{"formula": "NbTiSi2", "sg": "Pmn21", "xc": "DFT-r2SCAN", "electron-phonon resistivity at 300 K [micro-ohm cm]": 28.1}
{"formula": "HfCu2Al", "sg": "P63/mmc, hexagonal", "xc": "DFT-PBEsol", "electron-phonon resistivity at 300 K [micro-ohm cm]": 21.5}
{"formula": "Zn7Rh", "sg": "Fm-3m, cubic", "xc": "DFT-r2SCAN", "electron-phonon resistivity at 300 K [micro-ohm cm]": 13.6}
{"formula": "TiTa2W3N6", "sg": "P3m1", "xc": "DFT-PBEsol", "remark": "doubtful", "electron-phonon resistivity at 300 K [micro-ohm cm]": 203.4}
{"formula": "Ir7Cd", "sg": "Fm-3m, cubic", "xc": "DFT-PBEsol", "electron-phonon resistivity at 300 K [micro-ohm cm]": 10.2}
{"formula": "PdAuSn", "sg": "I4mm, tetragonal", "xc": "DFT-PBEsol", "electron-phonon resistivity at 300 K [micro-ohm cm]": 13.8}
{"formula": "Nb3Pd", "sg": "Cmmm, orthorhombic", "xc": "DFT-r2SCAN", "electron-phonon resistivity at 300 K [micro-ohm cm]": 19.5}
{"formula": "BaAl2PtAu", "sg": "I4mm, tetragonal", "xc": "DFT-r2SCAN", "electron-phonon resistivity at 300 K [micro-ohm cm]": 29.7}